DFT results

## alpha-ZnMoO<sub>4</sub>
r2SCAN+rVV10 results
energy of formation: -2.0 eV per atom
experimental value: formation enthalpy -1139.7 kJ/mol

## A-type Pr<sub>2</sub>O<sub>3</sub> (space group No. 164)
optB86b-vdW results
energy of formation: -3.5 eV per atom
experimental value: formation enthalpy -3.784 eV/atom (La2O3 type, 298 K)

## B1 HfN
r2SCAN+rVV10 results
energy of formation: -2.0 eV per atom
experimental value: formation enthalpy -88.2 kcal/mol (B1, 298 K)

## WAl<sub>4</sub> (space group No. 8)
r2SCAN+D3 results
energy of formation: -0.2 eV per atom

## wurtzite CdS (space group No. 186)
r2SCAN+D3 results
energy of formation: -0.8 eV per atom
experimental value: formation enthalpy -161.9 kJ/mol (greenockite, 298.15 K)

## Mn3Sn (space group P63/mmc)
HSE06, corrected for spin-orbit coupling results
energy of formation: 0.0 eV per atom

## InI (space group No. 63)
optB88-vdW results
energy of formation: -0.5 eV per atom
experimental value: formation enthalpy -115.9 kJ/mol, or -0.6006 eV/atom (orthorhombic, 298 K)

## CsGdCdSe<sub>3</sub> (space group No. 63)
DFT-r2SCAN results
energy of formation: -1.6 eV per atom

## K<sub>2</sub>SiO<sub>3</sub> (space group No. 14)
HSE06+D3 results
energy of formation: -2.5 eV per atom
experimental value: K2SiO3 (orthorhombic): formation enthalpy -1542 kJ/mol

## tetragonal BiOCl
HSE06, corrected for spin-orbit coupling results
energy of formation: -1.1 eV per atom
experimental value: formation enthalpy -366.9 kJ/mol (298.15 K)

## C15 GdAl<sub>2</sub>
rVV10 results
energy of formation: -0.5 eV per atom

## SrCu<sub>2</sub>O<sub>2</sub> (space group No. 141)
r2SCAN+rVV10 results
energy of formation: -1.5 eV per atom

## CdI2-type PdTe<sub>2</sub>
DFT-r2SCAN results
energy of formation: -0.3 eV per atom
experimental value: formation enthalpy -75.75 kJ/mol (298.15 K, solution calorimetry)

## trigonal Mg<sub>3</sub>Sb<sub>2</sub>
revPBE+D3 results
energy of formation: -0.4 eV per atom
experimental value: formation enthalpy -68.1 kcal/mol, or -0.591 eV/atom

## L12 PdCu3 (space group Pm-3m)
HSEsol results
energy of formation: -0.1 eV per atom

## ZrIr (space group Pm-3m)
vdW-DF-cx results
energy of formation: -0.8 eV per atom

## rock-salt RbI
r2SCAN+D3 results
energy of formation: -1.7 eV per atom
experimental value: formation enthalpy -331.8 kJ/mol, or -1.719 eV/atom (cubic, 298 K)

## α-Mg<sub>3</sub>Bi<sub>2</sub>
rev-vdW-DF2 results
energy of formation: -0.3 eV per atom
experimental value: formation enthalpy -155 kJ/mol, or -0.321 eV/atom (La2O3 type (D5_2), 298 K)

## CuSCN (space group Pbca)
revPBE results
energy of formation: 0.2 eV per atom

## defect chalcopyrite CdIn<sub>2</sub>Te<sub>4</sub>
r2SCAN+rVV10 results
energy of formation: -0.5 eV per atom

## NbBr5 (space group P-1)
DFT-HSE06 results
energy of formation: -1.0 eV per atom
experimental value: NbBr5 (phase not stated): formation enthalpy -556.84 kJ/mol, or -0.96188 eV/atom (298 K)

## NbIr (space group P4/mmm)
r2SCAN0 results
energy of formation: -0.7 eV per atom

## EuZn<sub>2</sub>P<sub>2</sub> (space group No. 164)
optB86b-vdW results
energy of formation: -0.8 eV per atom

## rutile ZnF<sub>2</sub> (space group No. 136)
BEEF-vdW, with its ensemble's spread results
energy of formation: -2.4 eV per atom
experimental value: formation enthalpy -736.4 kJ/mol, or -2.544 eV/atom (298 K)